DFT results

## TlBH4 [P42/nmc]
DFT-r2SCAN results
net magnetic moment μ: 0.00 Bohr magnetons per atom

## vacancy-ordered double perovskite Cs2TeBr6
r2SCAN+rVV10 results
net magnetic moment μ: 0.00 Bohr magnetons per atom

## CaMgGe [P4/nmm]
DFT-r2SCAN results
net magnetic moment μ: 0.00 Bohr magnetons per atom

## RbZn2AsTe [P3m1]
DFT-HSE06 results
net magnetic moment μ: 0.00 Bohr magnetons per atom

## LiCu2S2 [P-4m2]
DFT-r2SCAN results
net magnetic moment μ: 0.00 Bohr magnetons per atom

## cotunnite-type CaF2
DFT-r2SCAN results
net magnetic moment μ: 0.00 Bohr magnetons per atom

## LiUCl6 [R-3]
r2SCAN+rVV10 results
remark: the magnetic order is undecided
net magnetic moment μ: 0.12 Bohr magnetons per atom

## IrGe [Pnma]
DFT-r2SCAN results
net magnetic moment μ: 0.00 Bohr magnetons per atom

## Mo2CoB2 [Immm]
DFT-r2SCAN results
net magnetic moment μ: 0.00 Bohr magnetons per atom

## Zr6FePb2 [P-62m]
DFT-r2SCAN results
net magnetic moment μ: 0.00 Bohr magnetons per atom

## SrOsHgH6 [F-43m]
r2SCAN+rVV10 results
net magnetic moment μ: 0.00 Bohr magnetons per atom

## LiAlTeCl2 [Pmn21]
DFT-r2SCAN results
net magnetic moment μ: 0.00 Bohr magnetons per atom

## Ta2Be3B [Pmm2]
DFT-r2SCAN results
net magnetic moment μ: 0.00 Bohr magnetons per atom

## CoVO4 [Cmmm]
DFT-HSE06 results
net magnetic moment μ: 0.00 Bohr magnetons per atom

## PoTe [Fm-3m]
DFT-r2SCAN results
net magnetic moment μ: 0.00 Bohr magnetons per atom

## orthorhombic Lu2Mo3O12
DFT-r2SCAN results
net magnetic moment μ: 0.00 Bohr magnetons per atom